Simulation summary

With DFT (PBEsol), we obtain for the (11-20) surface of Hf6AlN (R-3) (8.3 Å film) a density of states within about 0.2 eV of the Fermi level of 0.967 states/eV per atom.
Calculations on Cd substituting for Hf in monoclinic HfO2 (P21/c) (12.5% Cd) with DFT (LDA) yield a net spin moment of the cell of 2 μB and a largest spin moment on one atom of 0.330 μB.
With DFT (PBEsol), we obtain for LiAg2ScBi2 (C2/m) (remark: doubtful) a lattice constant a of 7.900 Å.
Calculations on the (10-10) surface of Ti2Mn3Si (P63/mmc) (4.1 Å film) with DFT (PBEsol) yield a work function of 4.15 eV.
With DFT (r2SCAN), we obtain for Ca3MgS2O2 (Cmmm) a density of 2.765 g/cm³, a mean distance to the nearest neighbour of 2.454 Å, a lattice constant a of 7.602 Å, a lattice constant b of 10.01 Å, a lattice constant c of 3.799 Å and a mean distance from O to its 6 nearest neighbours of 2.627 Å.
Calculations on Ir3Cu4Al3 (P2/m) with r2SCAN+SOC (remark: doubtful: it includes the strain energy of another functional's geometry) yield a formation energy of -0.27 eV/atom.
With rVV10, we obtain for RuTlOCl4 (C2/m) a bulk modulus of 39 GPa.
Calculations on an iridium dopant on a magnesium site in wurtzite-stannite MgCu2SiS4 (1-in-4 replacement) with r2SCAN+D3(BJ) yield a net spin moment of the cell of 1 μB and a largest spin moment on one atom of 0.510 μB.
With r2SCAN+SOC, we obtain for La substituting for Y (14-fold site) in MgY4Zn2Al (R-3m) (1 in 16) (remark: doubtful: it includes the strain energy of another functional's geometry) a substitution energy of 0.29 eV.
With rev-vdW-DF2, we obtain for a 2D sheet of Ge2Sb2Se5 (P-3m1) (2-layer) an electron affinity of 4.89 eV.
Calculations on a thin film exposing the (11-20) face of FrLuS2 (approximately 8 Å thick, indexed in the ordered unit cell, with K on the outermost Fr sites) with HISS yield a calculated smallest direct gap of 3.566 eV.
With TASK, we obtain for the (110) surface of LiAlTe2 (I-42d) (15.7 Å film) a calculated band gap of 3.26 eV.
With hybrid DFT (HSE06), we obtain for Zr3Au2In(110) surface (P4/mmm) (8.7 Å slab) a calculated band gap of 0.00 eV.
With DFT (r2SCAN), we obtain for an aluminum dopant on a silicon site (5-fold site) in CaZrFe4Si4 (P4/mmm) (1-in-16 replacement) (remark: doubtful: it relaxed to a cell whose proportions differ from the given one's by over 8%) a density of states within about 0.4 eV of the Fermi level of 0.463 states/eV per atom, a spin polarisation near the Fermi level of -4.40 %, a net spin moment of the cell of 39.17 μB and a largest spin moment on one atom of 2.581 μB.
With DD-r2SCANH, we obtain for a mercury dopant on a copper site (site 2 of 3) in Cu2GaAlO4 (Imm2) (1-in-8 replacement) a calculated gap between filled and empty levels of 1.283 eV, a net spin moment of the cell of 1 μB and a largest spin moment on one atom of 0.186 μB.
Calculations on Rh2Co5 (R-3m) with SevenNet-l3i5 (machine-learned potential) yield a volume of 11.9 Å³/atom.
With DFT (PBEsol), we obtain for the (010) surface of VCo5 (Cmmm) (10.5 Å film) (remark: doubtful) a work function of 4.64 eV.
Calculations on Fe2Al(110) surface (I4_1/amd) (5.0 Å slab) with DFT (PBEsol) yield a work function of 4.33 eV.
Calculations on a neutral gallium-on-aluminum antisite defect (site 1 of 4) in Ga2Al4P3As3 (Pm) (pure-element reservoirs, 24-atom supercell) with PET-OMat-S+D3(BJ) (machine-learned potential) yield a formation energy of 0.31 eV.
Calculations on a neutral hafnium monovacancy in MnHfAs2 (P-3m1) (simulation box of 32 atoms) with DFT (r2SCAN) yield a mean outward shift of the defect site's first shell of neighbours of -0.054 Å and a largest shift of a host atom of 0.137 Å.
With DFT (PBEsol), we obtain for Bi substituting for Si in KLaSiSe4 (P21) (1 in 4) a substitution energy of 2.48 eV.
Calculations on a strontium dopant on a potassium site in CsK2ScP2O8 (P-3m1) (1-in-4 replacement) with PET-OMat-S (machine-learned potential) yield a substitution energy of -0.17 eV.
Calculations on a sulfur dopant on an oxygen site (site 2 of 3) in CsLi2H3O3 (P2_1/m) (1-in-12 replacement) with DFT (LDA) (remark: doubtful: it includes the strain energy of another functional's geometry) yield a substitution energy of 2.54 eV.
With HISS, we obtain for the (100) surface of Mn2ZrWO8 (Cmmm) (9.7 Å film) (remark: not the ground state) a largest spin moment on one atom of 4.319 μB.